Calculated properties

## orthorhombic Al6Co2Ni3Rh (Amm2, #38), neutral antisite Co on the Al sublattice (Co_Al) (next to 6 Al, 4 Co, 2 Ni and 2 Rh), 24-atom cell
hybrid DFT (HSE06) results
remark: doubtful: the cells may be in different spin or electronic states, so their differences needn't come from the stated change
density of electronic states g(E) within roughly 0.4 eV on either side of the Fermi level: 0.236 states/eV per atom

## (11-20) hexagonal Ge3RuSr surface (P63/mmc, #194), 6.1 Å film
hybrid DFT (HSE06) results
density of electronic states g(E) within roughly 0.4 eV on either side of the Fermi level: 0.266 states/eV per atom